DFT results

We ran ωB97M-V//ωB97X-D3(BJ) on electron-induced dipolar dissociation (DD) of an isolated CI molecule into C⁺ and I⁻ (remark: not checked against measurements) and found that its thermodynamic threshold energy at 0 K is 10.93 eV.
When interstitial N in bixbyite In2O3 [Ia-3] (charge +1, spin 1, about C1 symmetry, nucleus: N with 1 O at 1.25 Å and 3 In at 2.25 to 2.42 Å, part of the defect and with the most spin) is calculated with DD-PBE0 on HSE06 geometries, the ¹⁴N isotropic hyperfine coupling constant is 16.6 MHz, the ¹⁴N anisotropic hyperfine constant b (A∥ = a + 2b) is -16.2 MHz, the e²Qq/h (¹⁴N) is 1.79 MHz and the local spin population from Voronoi analysis is 1.125 electrons.
We ran r²SCAN+rVV10 on the reaction ZrBr3* + F* → Zr vacancy + ZrFBr3(g) at a top Zr atom (originally bonded to already come out onto the surface, 6.4 Å from its site, and has 6 F) on fluorinated monoclinic ZrO2(-111), with 18.0 F per nm² (in a rebuilt form of the surface, 1.33 nm² cell) (remark: not checked against measurements; a state may be metastable; the surface has many rebuilt forms, and lower ones may exist; the surface is metastable, as it has a lower form) and found that its energy required for desorption of the etch product is 2.37 eV.
We ran r²SCAN+rVV10 on 2,2,6,6-tetramethyl-3,5-heptanedione (enol) adsorbed on amorphous SiO2 with 4.1 F per nm² (non-dissociative adsorption, θ = 0.69 nm⁻²) (remark: not checked against measurements; one small patch, and a learned potential made the glass; the surface is metastable, as it has a lower form) and found that its electronic adsorption energy ΔE_ads, exothermic negative is -0.79 eV.
When the gas-phase reaction TaI5 + H2 → TaHI4 + HI is calculated with PBE0-D3(BJ), the size of the imaginary frequency along the reaction coordinate at the transition state is 58 cm^-1, the TS H-H distance (bond cleaved) is 1.255 Å, the Ta···I separation in the TS structure for the bond undergoing scission is 3.600 Å, the forming I-H bond length in the transition state is 1.717 Å and the forming Ta-H bond length in the transition state is 1.768 Å.
When Sn-doped polar orthorhombic (Pca2_1) Hf0.5Zr0.5O2 with Sn on 6.25% of the cation sites and uncompensated vacancies on 3.12% of the O sites (fully relaxed Hf15Zr15Sn2O62 supercell, one special quasi-random structure) is calculated with DFT-PBEsol (remark: not checked against measurements), the εr^S (static, mean) is 25.3, the average high-frequency dielectric constant ε∞ is 5.54, the static dielectric constant along the long a axis at fixed strain is 22.6, the strain-clamped static dielectric constant εbb is 26.9 and the κ along the polar axis c (static, fixed strain) is 26.3.
When the (101) face of orthorhombic Ni2Si (dinickel silicide) [Pnma] (outer planes as cut: Ni/Ni/Si/Ni at depths of 0.0/0.9/1.1/1.4 Å, axes: 5.0 × 3.7 × 7.0 Å) is calculated with rev-vdW-DF2 (remark: not checked against measurements), the γ_surf (at mid-range chemical potentials) is 2.47 J m⁻², the γ_surf (Si-poor limit) is 2.36 J m⁻² and the γ_surf (Si-rich limit) is 2.57 J m⁻².
We ran RPA+rSE@PBEsol//r²SCAN+rVV10 on adsorbed SiCl4 on unpassivated Si(100) with a p(2×2) buckled-dimer reconstruction (non-dissociative adsorption, θ = 0.85 nm⁻²) (remark: not checked against measurements; at best metastable, as a reacted form is lower in r2SCAN+rVV10) and found that its electronic adsorption energy ΔE_ads, exothermic negative is -0.40 eV.
We ran r²SCAN+rVV10 on one CO molecule in a-SiN:H with 20 at.% H (Si44N62H26 model) (lowest-energy site in one cell, centered 2.99 Å from the nearest atom of the pristine glass, shortest contact C–H 2.55 Å) (remark: not checked against measurements; the glass is a bond-switching model; for the intact gas, which may also react with the glass) and found that its gas insertion energy E_ins (w.r.t. the free gas, negative for binding) is -0.45 eV and its ZPE correction to E_sol is 0.03 eV.
We ran r²SCAN+rVV10 on the reaction Ru(chd)(CO)3 → RuC9H8O3(NH2)* (in which the surface's Si-N bond parts, with what it took from the surface in brackets; Ru(chd)(CO)3 = tricarbonyl(1,3-cyclohexadiene)ruthenium) at a full inhibitor layer of butanal (bound by butanal → C4H8O*; 0.9 per nm²) on NH2/NH-terminated amorphous Si3N4 (4.3 NH2/nm², 4.3 NH/nm²) (A = 1.16 nm² per cell) (remark: one patch of a glass that a learned potential made; the slab has a lower form) and found that its d(O–Si) of the reacting pair at the TS is 1.75 Å, its d(C–N) of the reacting pair at the TS is 1.31 Å and its d(Si–N) of the reacting pair at the TS is 2.30 Å.
We ran HSE06 (relaxed in HSE06) on H_i in a-InGaZnO4 (quench rate 270 K/ps) (mean over sites, Fermi level at the conduction band minimum, against ½H2) (remark: a learned potential made the glass; not checked against measurements; some of its traps are shallow in r2SCAN, and may ionise in a larger cell) and found that its formation energy in charge state -1 is 0.34 eV.
We ran rev-vdW-DF2 on cyclo[CH(SiI2)CHCHCHCH] adsorbed on Si-terminated C54-TiSi2(111) and found that its shortest Si–Ti bond length between adsorbate and surface is 2.60 Å, its shortest silicon-silicon bond from adsorbate to surface is 2.93 Å, its shortest I–Si bond length between adsorbate and surface is 3.05 Å, its d_I–Si of the adsorbed species is 2.64 Å, its d_Si–C of the adsorbed species is 1.98 Å and its d_max(C-C) within the adsorbate is 1.49 Å.
We ran PBEsol + harmonic transition-state theory on rescaled r²SCAN geometries and vibrations on H_i migration in hexagonal MoC (molybdenum monocarbide) [P-6m2] (over-barrier hopping only, along [001], where diffusion is fastest) (remark: not checked against measurements; the barrier along one axis is at rougher settings; one hop wasn't confirmed by a DFT saddle, so a barrier may be higher) and found that its log10 of the diffusion coefficient in m²/s at 100 °C is -9.1, its log10 of the diffusion coefficient in m²/s at 400 °C is -7.6, its log10 of the diffusion coefficient in m²/s at 800 °C is -6.9, its apparent activation energy of the diffusion coefficient at 400 °C is 0.26 eV and its log10 D0 (D0 in m²/s, T = 400 °C) is -5.7.
When B19 MoIr [Pmma] ((101) top surface, current in that plane and perpendicular to [010], single crystal with fully diffuse surfaces) is calculated with r²SCAN + a Boltzmann size-effect model (remark: not checked against measurements; its bulk resistivity comes from a calculation that missed its lab check; the phonons aren't converged), the ρ_film (5 nm, 295 K) is 19.6 μΩ cm, the ρ_film (10 nm, 295 K) is 15.4 μΩ cm and the ρ_film (20 nm, 295 K) is 13.2 μΩ cm.
When hexagonal LuNiPb [P-62m] (geometry optimized at the r²SCAN level) is calculated with DFT-PBEsol, the vF (Fermi-surface average) is 4.79 ×10⁵ m/s.
We ran ωB97M-V//ωB97X-D3(BJ) on gaseous Mo(dmae) (name: (2-dimethylaminoethoxo)molybdenum) (remark: the quartet is spin-contaminated, so the true gap may differ much) and found that its electronic energy gap (quartet minus sextet) is 0.37 eV.
We ran HSE06 on r²SCAN geometries on interstitial H (charge 0; as H on metal; nearest metals Zn at 1.7 Å, Zn at 1.9 Å, Ga at 2.9 Å, Zn at 3.6 Å and Ga at 3.7 Å) in non-crystalline Ga-Zn oxide of metal composition Ga:Zn = 1:2 (remark: not checked against measurements; a learned potential made the glass; the structure isn't a minimum in HSE06; this form is never the stable one in HSE06) and found that its standard deviation of the full EPR spectrum due to In, Ga and H hyperfine splittings is 14.3 mT, its rms EPR linewidth ΔB_rms (whole pattern, In, Ga and H hyperfine structure, top-contributing nucleus left out) is 0.7 mT and its spin PR (fraction of the ~160-atom supercell) is 0.045.
When monoclinic (P21/c) Hf0.5Zr0.5O2 with Sc on 6.25% of the cation sites and compensating vacancies on 1.56% of the O sites (clamped to the polar phase's (111) plane at -2% biaxial strain, in its own lowest orientation, one quasi-random Hf15Zr15Sc2O63 cell) is calculated with HSE06 on r²SCAN+rVV10 geometries (remark: not checked against measurements; the monoclinic phase is strongly distorted), the calculated Eg (counting any defect levels) is 5.35 eV.
When adsorbed AlH(acac) on the nickel (111) surface (acac: acetylacetonate) is calculated with rev-vdW-DF2, the shortest Al–Ni bond length between adsorbate and surface is 2.32 Å, the shortest H–Ni bond length between adsorbate and surface is 1.56 Å, the d_max(C-C) within the adsorbate is 1.49 Å, the d_Al–O of the adsorbed species is 1.82 Å, the d_C–O of the adsorbed species is 1.30 Å and the d_Al–H of the adsorbed species is 1.85 Å.
When the aqueous equilibrium [Fe(H2O)6]³⁺ + P2O7⁴⁻ ⇌ [Fe(HP2O7)(OH)(H2O)3]⁻ + 2 H2O (ligand, in any protonation state: pyrophosphate) is calculated with ωB97M-V/C-PCM//B3LYP-D4 with no outer waters (remark: the same calculation in ωB97M-V/SMD missed its lab check), the log₁₀ K_bind (25 °C) is 78.8.
When the solution-phase equilibrium H3SiO4⁻ + [Cd(H2O)7]²⁺ ⇌ [Cd(H3SiO4)(H2O)5]⁺ + 2 H2O (solvent: water) (ligand, in any protonation state: silicate) is calculated with ωB97M-V/SMD//B3LYP-D4 with 12 explicit outer waters plus a DLPNO-CCSD(T) correction found without them (remark: the same calculation in ωB97M-V/SMD missed its lab check; the method's mean absolute error on like measurements is 2.3 log units), the log₁₀ K_bind (25 °C) is 4.5.
We ran ωB97M-V//ωB97X-D3(BJ) on the gas-phase dissociation Ru(EtCp)Me(CO)2⁻ → RuMe(CO)2⁻ + EtCp (remark: not checked against measurements) and found that its 0 K dissociation energy is 2.51 eV.
When the gas-phase dissociative electron attachment e⁻ + V(OiPr)3 → V(OiPr)2⁻ + OiPr is calculated with ωB97M-V//ωB97X-D3(BJ) (remark: not checked against measurements), the thermodynamic threshold energy at 0 K is 3.07 eV.
We ran binary-encounter-Bethe (BEB) theory on Hartree-Fock orbitals with an ωB97M-V threshold on gaseous TaCl(NH2) (name: amidochlorotantalum) (remark: not checked against measurements; Hartree-Fock's electronic state may differ from DFT's; a ground state's spin is unsure; spin-contaminated) and found that its Maxwellian electron-impact ionization rate coefficient at Te = 2 eV is 7.8e-16 m³/s, its Maxwellian electron-impact ionization rate coefficient at Te = 3 eV is 4.5e-15 m³/s, its Maxwellian electron-impact ionization rate coefficient at Te = 5 eV is 2.2e-14 m³/s and its Maxwellian electron-impact ionization rate coefficient at Te = 10 eV is 9.3e-14 m³/s.